Simulation summary

Q: What does Meep, on r2SCAN with the gap of HSE06 give for Ni2CrWO8 (space group Amm2, orthorhombic) (gap: HSE06)?
A: The mask-induced best-focus difference between two pitches is 10.7 nm and the photomask dense-line image contrast is 100 %.

Task: estimate the Boltzmann equation in r2SCAN result for Rb9In4As7 (space group P-1, triclinic) (temperature: 300).
Answer: isotropic average of the lattice thermal conductivity tensor at 300 K (Boltzmann transport, r2SCAN meta-GGA) 0.33 W/m-K, lattice thermal conductivity along the least conductive direction at 300 K (BTE, r2SCAN) 0.27 W/m-K, κL,max/κL,min at 300 K (r2SCAN, BTE) 1.38, ⟨Γ/ω⟩ (phonon BTE, r2SCAN, 300 K) 5.23 % and relative coherence contribution to the lattice thermal conductivity at 300 K (BTE, r2SCAN) 55.29 %

Task: estimate the Boltzmann equation in r2SCAN result for WO3 (space group Aem2, orthorhombic) (temperature: 300).
Answer: isotropic average of the lattice thermal conductivity tensor at 300 K (Boltzmann transport, r2SCAN meta-GGA) 4.78 W/m-K, lowest directional κL at 300 K (r2SCAN) 3.22 W/m-K, lattice thermal conductivity anisotropy κ_max/κ_min at 300 K (r2SCAN) 2.3, r2SCAN average phonon linewidth-to-frequency ratio at 300 K 1.8 % and relative coherence contribution to the lattice thermal conductivity at 300 K (BTE, r2SCAN) 16.63 %

Q: What does r2SCAN give for BiCuSe2 (space group Pnma, orthorhombic)?
A: The ΔHf is -0.3 eV/atom.
Experiment gives BiCuSe2 (phase not stated) a formation enthalpy of -105.9 kJ/mol (298 K, EMF).

Q: What does r2SCAN give for Zr2Al (space group Cmmm)?
A: The ΔHf is -0.4 eV/atom.

Task: estimate the r2SCAN result for Cs3Au7 (space group Cmmm, orthorhombic).
Answer: second-highest principal plasma energy divided by the highest 0.58, solar-weighted absorptance of a planar surface 59 %, LSPR quality factor −ε′/ε″ (λ = 1550 nm) 0.36, 1550 nm reflectivity 60 % and polarization-dependent reflectance difference (1550 nm) 52 points

Task: estimate the r2SCAN+rVV10 result for Mo8BS16Cl3 (space group R32).
Answer: atomic volume 20 Å³/atom

Q: What does Ziman's formula (on r2SCAN's electron-phonon coupling, with PBEsol's spin-orbit correction) give for Mg4NiPt (space group I422, tetragonal) (spin-orbit: if heavy)?
A: The temperature coefficient of the phonon-limited resistivity at 300 K (r2SCAN, with any spin-orbit correction) is 0.367 % per K.